When ScAlCl6 (C2, No. 5) is calculated with r²SCAN+D3(BJ), the E_f is -2.16 eV per atom.